First-principles data

formula & symmetry & system & method & remark & result \\
\hline
gas-phase reaction CoCp(CO) + Si(OH)(OSiH3)3 → CoH(OSi(OSiH3)3)Cp(CO) & - & second reactant: a molecular model of a lone silanol; surface modeled: silica & transition-state theory with Eckart tunneling on PBE0-D3(BJ)//ωB97X-D3(BJ) & not checked against measurements; needs a change of spin, so may be far slower & log₁₀ k_∞ at 100 °C (singlet PES, k_∞ in cm³ molec⁻¹ s⁻¹) -30.2; log₁₀ k_∞ at 200 °C (singlet PES, k_∞ in cm³ molec⁻¹ s⁻¹) -27.7; log₁₀ k_∞ at 300 °C (singlet PES, k_∞ in cm³ molec⁻¹ s⁻¹) -26.0; log₁₀ k_∞ at 400 °C (singlet PES, k_∞ in cm³ molec⁻¹ s⁻¹) -24.8 \\
otherwise adsorbate-free Si0.5Ge0.5(001) 2×1 surface, epitaxially strained to Si (−2.0%) & - & reaction PH2* → PH* + H* (decomposition of an adsorbed fragment; the group's H moves to a surface Si atom that is two bonds from its site, and its P atom bonds to a surface Ge atom that is two bonds from its site) at the two atoms of one dimer (Si-PH2 and Si-H), 2.36 nm² cell & RPBE//r2SCAN+rVV10 & not checked against measurements; one random arrangement of the alloy; the reference surface relaxed to a lower form & ΔE_r to the product at the lowest-energy site found 0.02 eV \\
GaN & - & boron-vacancy pair (B_Ga–V_Ga), net spin 2 μB at charge -1 and 1 μB at charge -2 & HISS + one-dimensional multiphonon theory with HSE06 coupling & from an extrapolated curve; other routes probably dominate; such values missed their lab check badly, and real capture can be far faster & direct multiphonon hole capture cross-section at 300 K, charge state -2 3.2e-21 cm² \\
Si(100)-(2×1), with one NH2 and one H on each dimer, and every NH2 on the same side of the row & - & recoil ejection of SiH from the surface, kick along the outward normal to the group SiH as a whole, which has 3 Si-Si bonds to the surface and whose Si lies 2.28 Å below the highest atom, 1.18 nm² cell at 0 K & PBEsol on r2SCAN geometries & the same calculation in r2SCAN missed its lab check on differences between elements' cohesive energies & frozen-geometry removal energy E_rem of neutral SiH 7.05 eV \\
gaseous Ta(iPr)Cl4 & - & name: tetrachloro(isopropyl)tantalum & binary-encounter-Bethe (BEB) theory on Hartree-Fock orbitals with an ωB97M-V threshold & not checked against measurements; Hartree-Fock's electronic state may differ from DFT's & total cross section for ionization by electron impact at 70 eV 23.3 Å²; total cross section for ionization by electron impact at 100 eV 22.7 Å²; total cross section for ionization by electron impact at 200 eV 17.8 Å²; total cross section for ionization by electron impact at 500 eV 10.4 Å²; total cross section for ionization by electron impact at 1000 eV 6.27 Å² \\
methylated silica glass (SiCOH) with equal numbers of methyl groups and Si atoms (simulation cell Si22C22O33H66) & - & reaction Si-O + NH3 → Si-NH2 + H-O of one molecule with one Si-O bond, at one 1.63 Å bond picked as typical, with the attacked Si bonded to 3 O and 1 C, and the leaving O to 2 Si at an angle of 148° to the bond & transition-state theory on r2SCAN+rVV10 & not checked against measurements; the glass is a bond-switching model; no tunnelling or back reaction & lg A at 25 °C (prefactor A in s⁻¹, incl. ZPVE contribution) 11.8; log10(k/s⁻¹) at 400 °C, with the molecule already next to the bond -0.8; log10(r/s⁻¹) for the per-bond rate r at 400 °C and an equilibrium gas pressure of 1 bar -7.4; lg A at 400 °C (prefactor A in s⁻¹, incl. ZPVE contribution) 11.5; log10(k/s⁻¹) at 900 °C, with the molecule already next to the bond 4.3; log10(r/s⁻¹) for the per-bond rate r at 900 °C and an equilibrium gas pressure of 1 bar -2.0 \\
gas-phase reaction LaF → La + F & - & - & ωB97M-V//PBE0-D3(BJ) & not checked against measurements; spin-contaminated; spin-orbit coupling is treated only roughly; a ground state's spin is unsure & bond dissociation enthalpy (BDE) at 298 K 658.5 kJ/mol; ΔG (298 K, 1 bar) 628 kJ/mol; ΔG (500 K, 1 bar) 607 kJ/mol; ΔG (700 K, 1 bar) 585 kJ/mol \\
bixbyite In2O3 & - & fluorine-vacancy pair (F_O–V_In), charge -1, spin 1/2, on the In site with 6 O at a mean 2.19 Å, about C1 symmetry, nucleus: In with 6 O at 2.08 to 2.22 Å, 2.17 Å from the atom with the most spin & PBEsol on HSE06 geometries & this charge is never the stable one & ¹¹⁵In nuclear quadrupole coupling constant -147 MHz; Voronoi spin population of the atom -0.007 electrons \\
Cu & Fm-3m & Ar migration by the interstitial mechanism, at rest Ar takes a site of Cu and pushes that atom out, under 1 bar of Ar, as if the solution stayed dilute and no compound formed & RPBE + harmonic transition-state theory on rescaled r2SCAN geometries and vibrations & not checked against measurements; the small cell strains the interstitial, raising its energy; the small cell strains the saddle, raising its energy; reaching this path from the most stable site may cost more & log₁₀[Φ/(atoms m⁻¹ s⁻¹)] at 100 °C -105.7; log₁₀[Φ/(atoms m⁻¹ s⁻¹)] at 400 °C -51.4; log₁₀[Φ/(atoms m⁻¹ s⁻¹)] at 800 °C -26.1 \\
a-In-Ga-O (cation ratio In:Ga = 1:1) & - & 36 Ga atoms, defect-free, quenched sample 2 & r²SCAN & not checked against measurements; a learned potential made the glass & one-sigma scatter of initial-state 1s BE shifts among Ga atoms 0.27 eV; minimum initial-state ΔBE(Ga 1s) referenced to the average BE -0.68 eV; highest initial-state Ga 1s binding energy minus the mean for the same atoms 0.48 eV \\
SiCl2CH3* → SiClCH3* + Cl* on the Si-terminated NbSi2(10-12) surface & - & - & rev-vdW-DF2 & not checked against measurements & reaction energy with each species adsorbed separately -0.39 eV \\
Si-terminated tetragonal MoSi2(112) with one Mo atom 3.1 Å below the surface replaced by Zn & - & - & rev-vdW-DF2 & this method missed its lab check on pure metals & energy to replace one molybdenum atom with zinc using the elemental solids as reservoirs 2.90 eV; segregation energy E_seg with respect to the same type of site at a depth of 5.0 Å (negative if this site is favoured) -0.43 eV \\